With MACE-MPA-0 (machine-learned potential), we obtain for CuMn2InTe4 [I-42m] a formation energy of -0.24 eV per atom. Calculations on GeC (germanium carbide) [P3m1, no. 156] ((0001) in-plane biaxial strain of -4.5%, no out-of-plane cell relaxation) with GFN1-xTB (tight binding) yield a hole mass (harmonic mean over directions) of 0.655 m_e, an energy relative to the unstrained cell of 71.89 meV/atom and a mean in-plane stress, positive in tension of -22.79 GPa. Calculations on CdAl2SnO6 [P-6m2, no. 187] with DFT-HSE06 yield a calculated band gap of 0.00 eV. Calculations on KBiHf2O6 [Amm2] with HSE06@PBE yield a calculated smallest direct gap of 5.377 eV. With DFT-r2SCAN, we obtain for LiHTa2O6 [R3, no. 146] a volume of 9.6 Å³ per atom. With rSCAN, we obtain for CdTe2 [Pa-3, no. 205] a formation energy of -0.30 eV per atom. With DFT-PBE, we obtain for Hf18Co5Sn3Si [Pm, no. 6] a volume of 19.7 Å³ per atom. Calculations on Zr5Nb3 [Pm, no. 6] with DFT-PBEsol yield a density of states within about 0.2 eV of the Fermi level of 1.248 states/eV per atom. With EAM (force field), we obtain for L12-ordered Au3Cu ((001) in-plane biaxial strain of +1.5%) an energy relative to the unstrained cell of 2.169 meV/atom and a mean in-plane stress, positive in tension of 1.403 GPa. With MACE-MPA-0 (machine-learned potential), we obtain for w-aluminum nitride ((0001) in-plane biaxial strain of +2%) an energy relative to the unstrained cell of 10.84 meV/atom and a mean in-plane stress, positive in tension of 7.918 GPa. Calculations on Ag2GaAlO4 [P-6m2, no. 187] with MACE-MPA-0+D3(BJ) (machine-learned potential) yield a volume of 11.7 Å³ per atom. Calculations on Ga3AlO6 [Cm, no. 8] ((001) in-plane biaxial strain of +1.6%) with PET-OMat-S (machine-learned potential) yield an energy relative to the unstrained cell of 5.878 meV/atom and a mean in-plane stress, positive in tension of 5.329 GPa. Calculations on Na2Mg2CS [P4mm, no. 99] ((001) in-plane biaxial strain of -0.75%) with PW91 (remark: doubtful) yield a hole mass (harmonic mean over directions) of 1.059 m_e. Measurements on unstrained PbS (cubic, Fm-3m) find a density of 7.5973 g/cm³. Calculations on B1 lead sulfide ((001) in-plane biaxial strain of +0.5%) with DFT-PBE yield a density of 7.263 g/cm³, a mean distance to the nearest neighbour of 3.000 Å, a shortest distance from S to its first shell of neighbours of 3.000 Å, a longest distance from S to its first shell of neighbours of 3.019 Å and a strain normal to the (001) plane of -0.132 %. With MACE-MPA-0 (machine-learned potential), we obtain for TaSi3C4 [P3m1, no. 156] a volume of 11.4 Å³ per atom. With DFT-r2SCAN, we obtain for VCuCl2F [C2/m, no. 12] (at 3 GPa) a volume of 16.8 Å³ per atom. With DFT-PBEsol, we obtain for In6N5P [P3m1, no. 156] a density of states within about 0.4 eV of the Fermi level of 0.069 states/eV per atom. With DFT-PBEsol, we obtain for Ba2TiSnO6 [P4/mmm, no. 123] ((100) in-plane biaxial strain of +2%) a lattice constant c of 4.149 Å, a density of 6.518 g/cm³, a mean distance to the nearest neighbour of 2.173 Å, a shortest distance from O to its first shell of neighbours of 1.971 Å, a longest distance from O to its first shell of neighbours of 2.091 Å and a strain normal to the (100) plane of -1.159 %. Calculations on AuCuSn2 [P-3m1] (-1.5% uniaxial strain along [1-100]) with DFT (LDA) (remark: doubtful: the k-mesh, or the interpolation on it, may be too coarse) yield a density of states within about 0.2 eV of the Fermi level of 0.344 states/eV per atom and a mean Fermi velocity of 10.94 10⁵ m/s. Calculations on CdHgTe2 [P-4m2, no. 115] with DFT-HSE06 yield a calculated band gap of 0.58 eV. Calculations on ZnPbSSe [P3m1, no. 156] with DFT-PBEsol yield a volume of 27.5 Å³ per atom. Calculations on GaAl2Sb3 [Imm2, no. 44] (uniaxial strain ε = +0.75% along [010]) with DFT-PBEsol yield a lattice constant a of 4.354 Å, a lattice constant b of 13.15 Å, a lattice constant c of 6.121 Å, a density of 4.635 g/cm³, a mean distance to the nearest neighbour of 2.660 Å and a shortest distance from Al to its first shell of neighbours of 2.668 Å. With DFT-PBE, we obtain for CoS2 (cobalt disulfide) [Pa-3, no. 205] (NM calculation) a density of states within about 0.4 eV of the Fermi level of 0.762 states/eV per atom. With PET-OMAD-S (machine-learned potential), we obtain for In3GaN3As [P3m1, no. 156] a lowest optical phonon at the zone centre (negative if imaginary) of 42.58 cm⁻¹.